Relaxed structures from a DFT study of these cases:
- N on Si's site with added H near the interface of Si4O5N2 on Si(001)
- N on Si's site near the interface of Si4O5N2 on Si(001)

They can include metastable forms and reference structures, such as a clean host or a free molecule. Learned potentials proposed many of the starting structures, and made any amorphous part.

A periodic cell (H6N23O54Si153, net moment 1 μB), relaxed in r2SCAN:
236
Lattice="11.5491 0 0 0 11.5491 0 -0.5436 -0.5228 28.8671" pbc="T T T"
O 10.915 7.296 0.122
O 0.41 11.349 0.307
O 3.314 11.32 0.327
Si 9.307 3.841 0.542
Si 10.313 11.417 0.498
Si 2.196 3.569 0.648
O 5.163 6.035 0.593
Si 4.59 7.549 0.649
Si 4.959 11.261 0.616
Si 5.185 3.289 0.809
Si 9.48 7.451 0.978
Si 2.294 7.596 1.029
Si 1.86 11.354 1.13
Si 9.579 1.792 1.809
O 5.579 8.085 1.83
Si 5.484 5.235 2.032
Si 1.819 5.528 2.036
Si 9.574 9.575 1.964
Si 5.497 1.467 2.13
Si 1.86 1.833 2.239
Si 9.403 5.516 2.207
Si 5.559 9.674 2.286
Si 1.845 9.43 2.401
Si 7.6 1.719 3.269
Si 11.373 1.856 3.417
Si 7.415 5.592 3.413
Si 11.42 5.556 3.429
Si 7.638 9.649 3.403
Si 3.677 5.553 3.524
Si 11.359 9.452 3.526
Si 3.721 1.72 3.647
Si 3.724 9.57 3.761
Si 7.523 7.596 4.713
Si 7.607 -0.068 4.838
Si 7.523 3.644 4.75
Si 11.378 7.491 4.821
Si 11.386 11.447 4.799
Si 3.734 3.678 4.945
Si 11.403 3.7 4.868
Si 3.729 7.508 4.893
Si 3.68 11.45 5.09
Si 9.434 7.522 6.149
Si 9.504 -0.109 6.217
Si 9.445 3.696 6.181
Si 1.758 7.525 6.2
Si 5.674 7.539 6.21
Si 1.769 3.675 6.257
Si 5.684 3.658 6.258
Si 1.69 11.431 6.28
Si 5.701 11.427 6.279
Si 9.477 9.466 7.527
Si 1.745 1.778 7.648
Si 9.491 1.793 7.599
Si 1.772 5.622 7.6
Si 5.692 5.615 7.598
Si 9.455 5.624 7.563
Si 1.729 9.461 7.556
Si 5.657 9.458 7.589
Si 5.688 1.768 7.678
Si 3.724 5.621 8.942
Si -0.169 9.463 8.937
Si 3.671 9.473 8.889
Si 7.588 9.458 8.948
Si 3.7 1.747 8.963
Si -0.165 1.776 9.009
Si 7.626 1.768 9.041
Si -0.164 5.628 8.959
Si 7.59 5.622 8.998
Si -0.154 -0.184 10.345
Si -0.156 3.704 10.345
Si 3.699 3.678 10.305
Si -0.139 7.57 10.325
Si 3.686 7.58 10.285
Si 3.678 11.354 10.304
Si 7.62 3.717 10.387
Si 7.615 7.56 10.351
Si 7.6 11.344 10.368
Si 5.606 -0.154 11.645
Si 5.631 3.697 11.645
Si 5.629 7.663 11.611
Si 1.777 -0.212 11.715
Si 1.772 3.661 11.691
Si 1.779 7.536 11.707
Si 9.543 3.71 11.796
Si 9.546 7.556 11.758
Si 9.521 11.283 11.778
Si 5.565 5.707 12.851
Si 5.559 1.76 13.005
Si 1.737 1.723 13.065
Si 9.428 1.702 13.053
Si 1.75 5.579 13.055
Si 1.841 9.432 13.136
Si 5.715 9.545 13.079
Si 9.649 5.677 13.16
Si 9.633 9.372 13.275
Si 7.519 5.782 14.074
Si 3.726 5.706 14.315
Si -0.22 1.483 14.395
Si 7.46 1.721 14.377
Si 3.666 1.844 14.421
Si 3.818 9.51 14.461
Si 7.616 9.617 14.537
Si 0.018 5.326 14.7
Si 0.089 9.104 14.73
Si 7.221 3.855 15.281
Si 7.377 7.554 15.598
Si 3.527 3.835 15.742
Si 3.765 -0.072 15.775
Si 11.126 3.281 15.824
Si 3.654 7.573 15.8
Si -0.143 11.168 15.84
Si 7.632 -0.006 16.049
N 0.772 5.879 16.281
Si 1.319 7.533 16.396
Si 8.965 3.811 16.718
Si 9.366 7.047 16.706
Si 5.521 4.456 16.814
Si 1.43 4.254 16.864
Si 1.774 0.211 16.977
H 1.76 1.709 16.954
Si 5.633 6.81 16.975
Si 5.58 -0.015 17.284
N 9.207 5.393 17.346
Si 9.677 -0.063 17.449
O 8.234 2.744 17.79
O 1.16 8.135 17.921
O 5.33 10.138 18.167
N 9.718 7.611 18.338
N 5.609 1.361 18.409
O 1.819 3.9 18.441
O 5.982 3.978 18.353
O 9.416 10.227 18.439
O 10.198 1.113 18.5
O 6.169 6.985 18.52
Si 6.835 2.619 18.612
Si 9.619 5.979 18.878
Si 1.803 0.013 19.294
O 3.294 8.711 19.347
O 11.021 5.376 19.399
Si 1.67 8.468 19.431
Si 9.338 8.917 19.374
Si 4.35 9.948 19.472
N 3.51 -0.081 19.593
Si 4.481 1.346 19.751
N 0.996 1.566 19.859
Si 1.864 3.133 19.905
Si 7.066 7.065 19.872
N 1.105 10.061 19.942
Si 10.824 1.353 19.997
N 7.748 8.664 19.975
O 7.326 2.352 20.12
N 8.419 5.931 20.076
O 1.236 7.154 20.371
N 3.428 2.594 20.458
Si 0.381 5.745 20.693
O 10.338 9.038 20.703
O 5.322 9.652 20.736
O 7.44 -0.287 20.779
O 10.582 0.033 20.896
O 10.087 2.518 20.86
O 1.304 4.374 20.892
H 6.099 6.841 20.944
Si 6.93 9.742 21.016
Si -0.138 10.216 21.12
Si 6.963 1.206 21.23
N 5.275 1.199 21.325
Si 8.985 5.67 21.68
H 2.734 0.68 22.026
Si 3.786 1.701 22.017
N 10.728 5.923 21.958
Si 9.202 2.685 22.236
O 8.604 4.184 22.193
O 7.939 1.668 22.437
O 8.079 6.725 22.513
O 7.239 9.282 22.554
O 0.542 10.36 22.603
Si 7.198 7.833 23.284
O 5.618 7.42 23.352
O 10.123 2.461 23.538
O 3.903 2.088 23.604
H 1.26 4.784 23.667
Si 10.944 6.196 23.658
O 10.78 7.779 24.022
Si 1.004 10.895 24.096
O 2.51 -0.052 24.314
H 7.05 4.41 24.304
N 0.84 5.489 24.26
O 3.217 8.105 24.316
O 9.632 5.567 24.405
O 0.036 0.559 24.539
Si 4.694 7.524 24.676
Si 3.568 1.063 24.871
Si 10.484 1.677 24.903
N 7.818 7.776 24.883
N 7.096 4.976 25.141
N 0.873 9.502 25.082
Si 8.373 6.111 25.278
Si 10.897 8.774 25.305
O 4.907 0.299 25.383
O 4.585 6.043 25.37
O 9.78 9.931 25.416
Si 2.183 8.514 25.52
O 9.22 0.937 25.601
N 5.366 8.638 25.804
O 11.042 2.777 25.939
Si 1.333 5.557 25.92
Si 7.049 8.852 26.01
N 7.267 10.576 26.008
O 3.023 1.962 26.105
Si 5.726 5.161 26.152
O 1.798 7.084 26.185
Si 8.898 11.031 26.237
O 2.46 4.474 26.354
Si 5.918 -0.058 26.625
O 2.942 9.383 26.642
O 10.883 7.92 26.675
N 5.089 3.689 26.777
N 8.863 6.176 26.903
Si 3.392 3.299 26.986
N -0.009 5.258 26.964
Si 4.441 9.117 27.159
O 6.48 1.318 27.277
Si -0.399 3.616 27.313
O 6.291 6.045 27.403
Si 10.454 6.52 27.384
O 7.451 8.396 27.525
O 9.234 11.012 27.831
Si 6.068 2.766 27.915
Si 7.627 6.81 27.921
N 5.087 10.56 27.858
O 0.702 2.853 28.208
O 9.856 3.58 28.249
O 4.377 7.907 28.215
O 7.413 3.455 28.49
H 1.217 7.31 28.544
N 3.181 2.998 28.706

A periodic cell (H6N23O54Si153, charge -1), relaxed in r2SCAN:
236
Lattice="11.5491 0 0 0 11.5491 0 -0.5436 -0.5228 28.8671" pbc="T T T"
O 10.907 7.293 0.115
O 3.308 11.34 0.325
O 0.404 11.371 0.307
Si 9.303 3.849 0.546
Si 10.307 11.426 0.506
O 5.158 6.045 0.596
Si 4.951 11.266 0.625
Si 2.198 3.585 0.661
Si 4.582 7.556 0.655
Si 5.188 3.303 0.818
Si 9.473 7.458 0.972
Si 2.283 7.612 1.025
Si 1.854 11.374 1.13
Si 9.57 1.805 1.812
O 5.565 8.096 1.838
Si 5.481 5.251 2.039
Si 1.81 5.548 2.036
Si 9.564 9.585 1.963
Si 5.49 1.478 2.133
Si 1.853 1.851 2.244
Si 9.394 5.53 2.207
Si 5.545 9.685 2.294
Si 1.833 9.448 2.395
Si 7.59 1.743 3.271
Si 11.364 1.88 3.419
Si 7.408 5.62 3.412
Si 11.412 5.579 3.428
Si 7.627 9.673 3.402
Si 3.669 5.578 3.522
Si 11.35 9.474 3.524
Si 3.713 1.745 3.648
Si 3.707 9.592 3.759
Si 7.513 3.675 4.747
Si 7.512 7.625 4.712
Si 11.374 -0.078 4.798
Si 7.591 -0.041 4.838
Si 11.369 7.516 4.819
Si 3.723 3.706 4.942
Si 11.393 3.726 4.868
Si 3.716 7.534 4.891
Si 3.662 -0.076 5.081
Si 9.423 7.554 6.144
Si 9.489 -0.078 6.213
Si 9.432 3.729 6.176
Si 1.748 7.554 6.198
Si 5.659 7.579 6.205
Si 1.68 -0.087 6.276
Si 5.675 -0.086 6.271
Si 1.76 3.709 6.255
Si 5.673 3.702 6.25
Si 9.464 9.497 7.521
Si 1.738 1.811 7.641
Si 9.472 1.828 7.591
Si 1.76 5.656 7.601
Si 5.672 5.66 7.591
Si 9.438 5.659 7.558
Si 1.721 9.494 7.551
Si 5.641 9.5 7.584
Si 5.66 1.812 7.659
Si 3.71 5.673 8.948
Si 3.659 9.521 8.891
Si 7.573 9.499 8.938
Si 11.371 9.506 8.924
Si 3.687 1.819 8.968
Si 7.59 1.792 9.012
Si 11.373 1.817 8.988
Si 7.568 5.666 8.986
Si 11.369 5.668 8.952
Si -0.155 -0.134 10.324
Si 3.697 -0.13 10.285
Si -0.179 3.739 10.327
Si 3.655 3.749 10.334
Si 7.556 3.737 10.339
Si -0.153 7.618 10.313
Si 3.671 7.631 10.296
Si 7.589 7.608 10.341
Si 7.602 -0.166 10.359
Si 5.62 -0.153 11.646
Si 5.614 7.68 11.627
Si 1.793 -0.092 11.664
Si 5.603 3.722 11.656
Si 9.472 3.708 11.705
Si 1.714 3.771 11.728
Si 1.754 7.621 11.712
Si 9.523 7.625 11.727
Si 9.53 -0.197 11.766
Si 5.509 5.726 12.881
Si 5.575 1.758 12.992
Si 9.542 5.666 13
Si 1.743 1.812 13.061
Si 9.449 1.766 13.058
Si 1.65 5.705 13.122
Si 5.716 9.546 13.109
Si 1.887 9.573 13.062
Si 9.645 9.458 13.249
Si 7.493 5.782 14.061
Si 3.65 5.678 14.333
Si 7.476 1.718 14.367
Si -0.197 1.781 14.424
Si 3.694 1.843 14.399
Si 3.798 9.488 14.474
Si 7.644 9.606 14.546
Si -0.265 5.553 14.628
Si 0.133 9.483 14.615
Si 7.3 3.845 15.277
Si 7.554 7.529 15.628
Si 3.539 3.789 15.743
Si -0.144 -0.101 15.813
Si 3.745 -0.075 15.759
Si 3.479 7.52 15.799
Si -0.223 3.556 15.931
N 11.136 6.807 15.899
Si 7.634 -0.014 16.055
Si 0.998 7.834 16.26
Si 9.049 3.761 16.724
Si 9.588 6.928 16.718
Si 5.561 4.434 16.763
Si 5.651 6.806 16.934
Si 1.791 0.256 17.011
H 1.887 1.742 17.064
Si 1.721 4.462 17.14
Si 5.563 -0.025 17.265
N 9.165 5.343 17.383
Si 9.69 -0.049 17.459
O 8.246 2.684 17.76
O 1.024 8.284 17.854
O 5.308 10.106 18.116
O 6.003 3.945 18.314
N 5.612 1.322 18.434
N 9.791 7.537 18.354
O 9.519 10.161 18.374
O 2.065 3.565 18.525
O 6.167 6.94 18.501
O 10.195 1.077 18.572
Si 6.847 2.587 18.592
Si 9.6 5.914 18.901
Si 1.805 -0.029 19.325
O 3.252 8.678 19.274
Si 9.388 8.869 19.336
O 10.977 5.247 19.427
Si 1.617 8.452 19.362
Si 4.337 9.895 19.422
N 3.519 -0.132 19.605
Si 4.506 1.278 19.797
Si 7.071 7.046 19.841
N 7.78 8.635 19.913
N 1.007 1.472 19.981
Si 1.917 3.014 20.019
N 1.103 10.027 19.97
Si 10.835 1.299 20.061
O 7.342 2.328 20.11
N 8.401 5.901 20.095
O 1.197 7.101 20.27
N 3.46 2.482 20.605
O 7.487 -0.331 20.723
Si 0.379 5.683 20.665
O 10.343 8.997 20.704
O 5.342 9.588 20.666
O 10.119 2.492 20.902
O 1.318 4.329 20.903
H 6.111 6.871 20.931
Si 6.949 9.704 20.95
O 10.547 -0.018 20.957
Si -0.142 10.176 21.139
Si 7.012 1.155 21.204
N 5.338 1.097 21.354
Si 8.981 5.643 21.686
N 10.733 5.899 21.954
H 2.887 0.47 22.111
Si 3.856 1.567 22.081
O 8.603 4.156 22.209
Si 9.213 2.663 22.252
O 7.976 1.613 22.424
O 8.075 6.687 22.537
O 7.243 9.249 22.5
O 0.547 10.322 22.626
Si 7.193 7.821 23.264
O 5.609 7.42 23.352
O 3.925 2.031 23.649
O 10.116 2.464 23.572
H 1.325 4.853 23.642
Si 10.946 6.187 23.647
O 10.772 7.774 24.009
Si 0.994 10.873 24.112
H 7.04 4.419 24.289
N 0.841 5.488 24.264
O 3.209 8.099 24.329
O 2.493 -0.077 24.378
O 9.643 5.562 24.415
O 0.022 0.538 24.542
Si 4.689 7.521 24.677
Si 3.562 1.031 24.916
Si 10.482 1.663 24.918
N 7.813 7.775 24.871
N 7.093 4.972 25.134
N 0.863 9.483 25.105
Si 8.371 6.11 25.266
Si 10.888 8.757 25.3
O 4.899 0.265 25.419
O 4.582 6.038 25.368
O 9.774 9.918 25.423
Si 2.179 8.504 25.538
O 9.218 0.928 25.618
N 5.362 8.634 25.807
Si 1.332 5.55 25.922
O 11.053 2.75 25.962
Si 7.046 8.846 26.002
N 7.265 10.569 26.015
O 3.024 1.944 26.142
Si 5.725 5.155 26.147
O 1.806 7.071 26.206
Si 8.897 11.02 26.245
O 2.459 4.463 26.352
Si 5.923 -0.07 26.648
O 10.876 7.9 26.667
O 2.942 9.378 26.654
N 5.088 3.684 26.777
N 8.854 6.167 26.896
Si 3.391 3.297 26.997
N -0.013 5.247 26.963
Si 4.443 9.113 27.165
O 6.478 1.312 27.293
Si -0.396 3.608 27.321
O 6.286 6.039 27.4
Si 10.445 6.505 27.378
O 7.45 8.389 27.517
O 9.226 11.002 27.838
Si 6.067 2.768 27.92
Si 7.622 6.805 27.916
N 5.092 10.549 27.876
O 0.707 2.856 28.221
O 4.381 7.901 28.216
O 9.86 3.583 28.259
O 7.416 3.46 28.482
H 1.207 7.325 28.539
N 3.183 3.016 28.719

A periodic cell (H6N23O54Si153, charge -1), relaxed in r2SCAN:
236
Lattice="11.5491 0 0 0 11.5491 0 -0.5436 -0.5228 28.8671" pbc="T T T"
O 10.902 7.296 0.123
O 3.301 11.327 0.321
O 0.393 11.356 0.303
Si 9.299 3.846 0.544
Si 10.296 11.424 0.501
Si 2.193 3.572 0.643
O 5.155 6.039 0.591
Si 4.578 7.551 0.648
Si 4.946 11.264 0.618
Si 5.185 3.296 0.808
Si 9.464 7.454 0.977
Si 2.279 7.598 1.024
Si 1.845 11.359 1.125
Si 9.56 1.798 1.812
O 5.563 8.09 1.827
Si 5.472 5.241 2.034
Si 1.802 5.531 2.03
Si 9.55 9.58 1.963
Si 5.481 1.473 2.129
Si 1.842 1.839 2.233
Si 9.382 5.521 2.209
Si 5.537 9.678 2.29
Si 1.823 9.434 2.391
Si 7.58 1.726 3.274
Si 11.355 1.864 3.415
Si 7.396 5.601 3.418
Si 11.403 5.562 3.426
Si 7.614 9.659 3.408
Si 3.659 5.558 3.52
Si 11.338 9.458 3.522
Si 3.7 1.729 3.642
Si 3.697 9.573 3.756
Si 7.498 7.606 4.718
Si 7.576 -0.057 4.846
Si 7.498 3.652 4.756
Si 11.355 7.498 4.819
Si 11.361 11.453 4.796
Si 3.71 3.684 4.943
Si 11.381 3.707 4.867
Si 3.703 7.513 4.89
Si 3.647 11.455 5.078
Si 9.411 7.532 6.15
Si 9.479 -0.099 6.217
Si 9.423 3.705 6.182
Si 1.734 7.53 6.199
Si 5.643 7.55 6.211
Si 1.664 -0.112 6.277
Si 5.654 -0.11 6.277
Si 1.746 3.684 6.258
Si 5.654 3.668 6.261
Si 9.45 9.476 7.528
Si 1.717 1.783 7.646
Si 9.465 1.803 7.601
Si 1.743 5.63 7.603
Si 5.656 5.627 7.599
Si 9.428 5.634 7.564
Si 1.702 9.468 7.554
Si 5.618 9.472 7.588
Si 5.635 1.777 7.681
Si 3.636 9.483 8.898
Si 7.553 9.468 8.938
Si 11.357 9.47 8.936
Si 3.651 1.779 8.991
Si 7.581 1.763 9.019
Si 11.363 1.789 9.01
Si 3.69 5.637 8.953
Si 7.555 5.631 8.99
Si 11.357 5.638 8.963
Si -0.165 -0.174 10.341
Si 3.66 -0.18 10.309
Si 3.615 3.718 10.349
Si 7.553 3.704 10.349
Si 11.351 3.713 10.349
Si -0.173 7.582 10.33
Si 3.644 7.59 10.303
Si 7.581 7.575 10.338
Si 7.591 11.349 10.364
Si 5.6 -0.157 11.641
Si 5.579 3.701 11.637
Si 5.6 7.657 11.611
Si 1.764 -0.17 11.721
Si 9.46 3.694 11.735
Si 1.735 7.548 11.736
Si 9.499 7.532 11.741
Si 1.681 3.773 11.772
Si 9.521 11.274 11.781
Si 5.487 5.7 12.856
Si 9.418 1.707 13.032
Si 5.548 1.758 12.995
Si 1.723 1.78 13.057
Si 9.604 5.619 13.084
Si 1.852 9.466 13.13
Si 5.735 9.54 13.076
Si 1.545 5.69 13.218
Si 9.658 9.351 13.267
Si 7.483 5.748 13.999
Si 3.639 5.729 14.308
Si -0.222 1.6 14.385
Si 7.455 1.693 14.361
Si 3.659 1.862 14.414
Si 3.838 9.526 14.449
Si 7.647 9.575 14.534
Si 0.136 9.142 14.743
Si -0.273 5.647 14.999
Si 7.261 3.831 15.25
Si 7.529 7.487 15.573
Si 3.547 3.848 15.735
Si 3.764 -0.059 15.766
Si 11.14 3.392 15.846
Si 3.75 7.59 15.795
Si -0.117 11.248 15.793
Si 7.644 -0.038 16.037
N 0.948 5.911 16.489
Si 1.469 7.543 16.498
Si 9.554 6.801 16.558
Si 8.973 3.712 16.733
Si 5.566 4.444 16.774
Si 1.496 4.283 16.912
Si 5.747 6.797 16.931
Si 1.785 0.226 16.991
H 1.802 1.723 17.005
Si 5.585 -0.035 17.266
Si 9.718 -0.06 17.408
N 9.15 5.274 17.406
O 8.204 2.624 17.752
O 1.249 8.248 17.963
O 5.324 10.112 18.139
N 9.816 7.528 18.218
O 5.995 3.953 18.323
O 9.552 10.175 18.346
N 5.613 1.326 18.419
O 10.214 1.09 18.505
O 1.882 3.856 18.479
O 6.208 6.96 18.505
Si 6.824 2.587 18.599
Si 9.641 5.944 18.861
Si 9.438 8.85 19.248
Si 1.83 -0.007 19.314
O 11.029 5.329 19.425
O 3.357 8.675 19.445
Si 1.729 8.466 19.492
Si 4.396 9.928 19.48
N 3.538 -0.112 19.608
Si 4.502 1.312 19.764
Si 7.121 7.09 19.834
N 1.016 1.537 19.891
Si 1.888 3.103 19.933
N 7.833 8.676 19.877
Si 10.841 1.32 19.997
N 1.166 10.053 20.001
O 7.317 2.371 20.12
N 8.462 5.964 20.083
O 1.268 7.125 20.383
N 3.451 2.555 20.49
O 10.398 8.984 20.624
O 7.512 -0.272 20.741
Si 0.402 5.719 20.698
O 5.421 9.657 20.707
O 10.583 -0.007 20.887
O 10.105 2.487 20.86
O 1.324 4.348 20.921
H 6.165 6.926 20.929
Si 7.034 9.742 20.947
Si -0.13 10.182 21.111
Si 6.991 1.201 21.215
N 5.307 1.16 21.336
Si 9.011 5.671 21.676
H 2.785 0.618 22.045
Si 3.816 1.659 22.026
N 10.75 5.919 21.968
Si 9.22 2.677 22.226
O 8.632 4.178 22.176
O 7.956 1.664 22.433
O 8.09 6.69 22.541
O 7.335 9.263 22.488
O 0.506 10.335 22.621
O 5.631 7.473 23.337
Si 7.225 7.841 23.259
O 10.133 2.46 23.537
O 3.911 2.071 23.61
H 1.31 4.832 23.658
Si 10.954 6.194 23.662
O 10.778 7.778 24.028
Si 0.99 10.887 24.098
O 2.497 -0.058 24.323
H 7.055 4.423 24.286
N 0.85 5.493 24.27
O 3.219 8.11 24.315
O 9.649 5.563 24.42
O 0.031 0.555 24.552
Si 4.703 7.539 24.661
Si 3.56 1.054 24.875
Si 10.48 1.677 24.903
N 7.824 7.784 24.873
N 7.104 4.976 25.131
N 0.871 9.498 25.094
O 4.599 6.048 25.337
Si 8.378 6.116 25.267
Si 10.896 8.772 25.311
O 4.895 0.286 25.391
O 9.779 9.931 25.426
Si 2.186 8.516 25.523
O 9.213 0.939 25.598
N 5.367 8.64 25.804
O 11.028 2.779 25.944
Si 1.337 5.562 25.927
Si 7.051 8.854 26.002
N 7.262 10.578 26.004
O 3.021 1.963 26.105
Si 5.728 5.163 26.134
O 1.809 7.087 26.196
Si 8.893 11.034 26.237
O 2.466 4.481 26.357
Si 5.912 -0.061 26.629
O 2.947 9.39 26.64
O 10.883 7.92 26.681
N 5.088 3.693 26.768
N 8.858 6.178 26.898
Si 3.392 3.301 26.985
N -0.009 5.261 26.967
Si 4.443 9.116 27.16
O 6.471 1.319 27.274
Si -0.401 3.619 27.315
O 6.286 6.05 27.388
Si 10.448 6.52 27.386
O 7.451 8.397 27.517
O 9.219 11.021 27.832
Si 6.066 2.772 27.909
Si 7.621 6.811 27.914
N 5.087 10.558 27.864
O 0.709 2.853 28.195
O 4.371 7.902 28.209
O 9.866 3.59 28.268
O 7.419 3.458 28.468
H 1.206 7.31 28.536
N 3.182 3.003 28.704

A periodic cell (H6N23O54Si153, net moment 1 μB), relaxed in r2SCAN:
236
Lattice="11.5491 0 0 0 11.5491 0 -0.5436 -0.5228 28.8671" pbc="T T T"
O 10.909 7.295 0.118
O 3.31 11.338 0.327
O 0.406 11.368 0.309
Si 9.304 3.848 0.546
Si 10.309 11.425 0.504
O 5.161 6.043 0.596
Si 4.954 11.264 0.625
Si 2.199 3.582 0.661
Si 4.583 7.554 0.655
Si 5.19 3.301 0.819
Si 9.475 7.457 0.974
Si 2.284 7.609 1.024
Si 1.856 11.371 1.13
Si 9.571 1.803 1.811
O 5.563 8.092 1.841
Si 5.482 5.249 2.037
Si 1.81 5.546 2.035
Si 9.565 9.584 1.961
Si 5.492 1.476 2.134
Si 1.854 1.848 2.244
Si 9.396 5.528 2.207
Si 5.545 9.682 2.292
Si 1.835 9.445 2.394
Si 7.592 1.741 3.269
Si 11.364 1.878 3.417
Si 7.409 5.619 3.41
Si 11.413 5.577 3.427
Si 7.628 9.671 3.399
Si 3.669 5.577 3.52
Si 11.35 9.472 3.521
Si 3.714 1.743 3.647
Si 3.707 9.59 3.758
Si 7.512 3.673 4.743
Si 7.512 7.623 4.708
Si 11.373 -0.08 4.794
Si 7.591 -0.044 4.834
Si 11.369 7.514 4.816
Si 3.722 3.705 4.938
Si 11.392 3.724 4.866
Si 3.717 7.532 4.888
Si 3.662 -0.078 5.079
Si 9.422 7.552 6.14
Si 9.488 -0.081 6.208
Si 5.672 3.699 6.245
Si 9.43 3.726 6.173
Si 1.748 7.552 6.194
Si 5.66 7.576 6.2
Si 1.679 -0.089 6.272
Si 5.676 -0.089 6.267
Si 1.76 3.706 6.251
Si 1.721 9.492 7.546
Si 9.462 9.495 7.517
Si 1.736 1.808 7.636
Si 9.469 1.823 7.586
Si 1.759 5.653 7.595
Si 5.671 5.657 7.586
Si 9.437 5.656 7.553
Si 5.641 9.496 7.58
Si 5.659 1.809 7.653
Si 3.709 5.671 8.94
Si 11.367 5.666 8.944
Si 3.659 9.516 8.884
Si 7.572 9.495 8.934
Si 11.37 9.503 8.918
Si 3.687 1.815 8.96
Si 7.588 1.788 9.008
Si 11.371 1.815 8.981
Si 7.567 5.663 8.98
Si -0.158 -0.137 10.316
Si 3.698 -0.134 10.276
Si -0.182 3.736 10.317
Si 3.657 3.746 10.323
Si 7.556 3.735 10.332
Si -0.156 7.615 10.305
Si 3.669 7.627 10.29
Si 7.587 7.604 10.335
Si 7.596 -0.17 10.357
Si 5.613 -0.16 11.646
Si 5.603 3.719 11.647
Si 5.612 7.678 11.621
Si 1.793 -0.099 11.652
Si 9.472 3.707 11.698
Si 1.713 3.768 11.712
Si 1.751 7.619 11.703
Si 9.521 7.622 11.718
Si 9.528 -0.203 11.757
Si 5.516 5.723 12.871
Si 1.746 1.81 13.041
Si 5.582 1.757 12.984
Si 9.435 1.763 13.044
Si 9.538 5.665 12.995
Si 1.648 5.698 13.107
Si 5.714 9.539 13.111
Si 1.887 9.569 13.054
Si 9.632 9.454 13.241
Si 7.494 5.788 14.061
Si 3.649 5.697 14.314
Si -0.197 1.74 14.389
Si 7.474 1.711 14.371
Si 3.692 1.819 14.382
Si 3.792 9.491 14.47
Si 7.642 9.608 14.549
Si -0.26 5.562 14.615
Si 0.124 9.497 14.596
Si 7.293 3.845 15.264
Si 7.573 7.532 15.629
Si 3.621 3.789 15.702
Si -0.154 -0.107 15.821
Si 3.745 -0.079 15.768
Si 3.498 7.524 15.795
Si 11.226 3.529 15.864
N 11.167 6.776 15.926
Si 7.63 -0.016 16.062
Si 0.982 7.875 16.243
Si 9.003 3.768 16.745
Si 9.603 6.922 16.729
Si 5.594 4.455 16.785
Si 5.675 6.824 16.943
Si 1.784 0.244 17.011
H 1.862 1.743 17.016
Si 1.693 4.077 17.014
Si 5.563 -0.024 17.276
N 9.169 5.341 17.394
Si 9.681 -0.05 17.468
O 8.234 2.68 17.771
O 1.039 8.274 17.847
O 5.306 10.105 18.118
O 6.006 3.95 18.328
N 5.603 1.326 18.439
N 9.799 7.536 18.358
O 9.524 10.158 18.376
O 2.039 3.6 18.542
O 6.176 6.944 18.509
O 10.194 1.083 18.568
Si 6.838 2.582 18.612
Si 9.606 5.915 18.914
Si 1.805 -0.028 19.333
O 3.253 8.678 19.272
Si 9.391 8.868 19.346
O 10.996 5.251 19.416
Si 1.619 8.455 19.365
Si 4.339 9.892 19.429
N 3.517 -0.134 19.605
Si 4.504 1.275 19.808
Si 7.078 7.047 19.856
N 7.784 8.637 19.919
N 1.002 1.478 19.973
Si 1.908 3.01 20.046
N 1.099 10.029 19.963
Si 10.825 1.3 20.064
O 7.335 2.327 20.123
N 8.408 5.899 20.102
O 1.204 7.098 20.261
N 3.457 2.485 20.603
O 7.483 -0.329 20.726
Si 0.377 5.686 20.674
O 10.351 8.994 20.707
O 5.344 9.586 20.668
O 10.546 -0.021 20.95
O 10.112 2.492 20.902
O 1.318 4.327 20.908
H 6.11 6.867 20.937
Si 6.952 9.704 20.961
Si -0.14 10.176 21.147
Si 7.009 1.153 21.221
N 5.332 1.097 21.36
Si 8.983 5.644 21.7
N 10.736 5.898 21.955
H 2.873 0.484 22.109
Si 3.853 1.573 22.092
O 8.602 4.156 22.212
Si 9.213 2.663 22.262
O 7.976 1.613 22.435
O 8.075 6.697 22.53
O 7.246 9.252 22.505
O 0.556 10.331 22.622
Si 7.194 7.824 23.274
O 5.612 7.424 23.353
O 10.126 2.462 23.571
O 3.926 2.035 23.654
H 1.313 4.832 23.657
Si 10.95 6.189 23.654
O 10.776 7.776 24.006
Si 1.001 10.874 24.118
H 7.041 4.413 24.295
N 0.844 5.489 24.268
O 3.212 8.099 24.328
O 2.5 -0.076 24.374
O 9.639 5.564 24.407
O 0.028 0.54 24.543
Si 4.691 7.521 24.681
Si 3.565 1.031 24.925
Si 10.488 1.663 24.923
N 7.816 7.774 24.875
N 7.095 4.971 25.136
N 0.867 9.483 25.102
Si 8.373 6.107 25.272
Si 10.89 8.758 25.301
O 4.904 0.268 25.421
O 4.585 6.036 25.367
O 9.777 9.92 25.419
Si 2.183 8.504 25.539
O 9.221 0.928 25.616
N 5.365 8.633 25.809
Si 1.336 5.551 25.929
O 11.054 2.756 25.961
Si 7.049 8.847 26.008
N 7.268 10.569 26.016
O 3.023 1.944 26.146
Si 5.725 5.154 26.149
O 1.81 7.073 26.208
Si 8.9 11.02 26.245
O 2.461 4.463 26.355
Si 5.928 -0.069 26.652
O 10.878 7.899 26.665
O 2.945 9.381 26.654
N 5.09 3.682 26.779
N 8.857 6.165 26.9
Si 3.393 3.297 27.001
N -0.009 5.248 26.967
Si 4.445 9.114 27.166
O 6.484 1.312 27.296
Si -0.394 3.608 27.325
O 6.288 6.04 27.4
Si 10.448 6.506 27.382
O 7.455 8.388 27.521
O 9.231 11.002 27.837
Si 6.07 2.767 27.921
Si 7.624 6.803 27.918
N 5.095 10.55 27.877
O 0.708 2.853 28.222
O 4.382 7.903 28.218
O 9.861 3.582 28.26
O 7.416 3.462 28.486
H 1.206 7.324 28.54
N 3.185 3.015 28.722
